crystal; space group; case; method; remark; total (electronic + ionic) dielectric constant; experiment
GaInO4Zn; R3m, no. 160; under biaxial strain of +2.4% in the (0001) plane, other dimensions fixed; PBEsol; doubtful; 12.7; -
rock salt OSr; -; under uniaxial strain of +1% in the [001] direction; PBEsol; -; 19.9; unstrained OSr (Fm-3m): static permittivity 13
rhombohedral KNbO3; -; -; PBEsol; -; 46.1; KNbO3 (Amm2): static permittivity 1000 (single crystal, component paired with r42)
Al2AsP; P-4m2; -3% uniaxial strain along [001]; PBE+D3(BJ); doubtful; 10.7; -
geikielite (MgTiO3); R-3; -; PBE; -; 19.8; static permittivity 16 (ceramic, at 1 MHz)
GaN2Sc; R-3m, no. 166; -; PBEsol; -; 46.1; -
Rb4Se4Ti; P-43m, no. 215; -; PBEsol; -; 7.7; -
Be3CdO4; Pm, no. 6; at the lattice parameters of Be3ZnO4; PBEsol; -; 8.4; -
Mg3ZnO4; Pm-3m; at 5 GPa; PBEsol; -; 11.6; -
Al2BiO6Sc; R3, no. 146; -; PBE; -; 28.7; -
monoclinic KO3Cl; P21/m; -; PBEsol; -; 5.1; static permittivity 5.1 (298 K, at 2 MHz)
LiNbO2; P6_3/mmc, no. 194; biaxially strained by +1% in the (0001) plane; PBE; -; 16.7; -